An N atom (bonded to 2 C and Si) of intact adsorbed SiMe2(NMe2)2 on bare Cu2O(111) (coverage 0.81 per nm²) was studied in HSE06 ΔSCF on r2SCAN+rVV10 geometries (remark: not checked against measurements; another termination may be more stable; the surface is metastable, as it has a lower form), where its core-level N 1s binding-energy shift (relative to N bonded to 2 C and Si in gaseous SiMe2(NMe2)2) equals 0.39 eV.
Ba on Hf's site next to a vacancy of O in monoclinic HfO2 [P21/c] (charge -1, spin 1/2, on the O site with 3 Hf at a mean 2.08 Å, about C1 symmetry, nucleus: Hf with 7 O at 2.03 to 2.26 Å, 3.5 Å from the atom with the most spin) was studied in DD-PBE0 on HSE06 geometries, where its net spin on the atom (in its Voronoi cell) equals 0.007 electrons.
An O atom (bonded to 1 Ga and 2 Zn; 3.02 Å from the defect) at interstitial H (charge -1; as a hydroxyl; nearest metals Zn at 2.3 Å, Zn at 2.4 Å, Zn at 2.6 Å, Zn at 2.7 Å and Ga at 3.0 Å) in gallium zinc oxide (amorphous, 1 Ga per 2 Zn) was studied in HSE06 on r2SCAN geometries (remark: such values missed their lab check; a learned potential made the glass; metals trap two of the electrons, and in HSE06 such forms are almost never as stable as charge +1; includes a lasting rearrangement of the glass; the sign means little, as η is near 1), where its quadrupole coupling C_Q of ¹⁷O equals 4.76 MHz.
Within r2SCAN+rVV10, trigonal SnS$_2$ [No. 164] (1T polytype, uniaxial tension along [2-1-10], all other stress components relaxed) (remark: past the first instability in r2SCAN+rVV10) is found to have a volume change (at 17.5% tensile strain) of 5.2 %, a volume change (at 20% tensile strain) of 5.8 %, a volume change (at 22.5% tensile strain) of 6.4 %, a volume change (at 25% tensile strain) of 6.7 %, a volume change (at 27.5% tensile strain) of 7.2 % and a volume change (at 30% tensile strain) of 7.7 %.